First-principles data

Within PBE+D3(BJ), ordered WReS3.5Se0.5 in Pm is found to have an avg. distance from Re to its 6 NNs of 2.419 Å.
Within PBE+D3(BJ), Re4S5Se3 in Pm is found to have an avg. distance from Re to its 6 NNs of 2.459 Å.